Computed values

With r2SCAN+U shifted to the HSE06 gap, we obtain for V₂CaO₅ (Pmmn) a refractive index at 589 nm (along a) of 1.96, a refractive index at 589 nm (along b) of 2.03 and a refractive index at 589 nm (along c) of 2.13.
With r2SCAN+U, we obtain for FeTaO4 (C2/m) a field gradient Vzz (Fe) of 1.59 ×10²¹ V/m², a field gradient's asymmetry (Fe) of 0.15, a field gradient Vzz (Ta) of -4.26 ×10²¹ V/m², a field gradient's asymmetry (Ta) of 0.90, a quadrupole coupling size (Ta) of 326 MHz and a highest NQR line (Ta) of 63.9 MHz.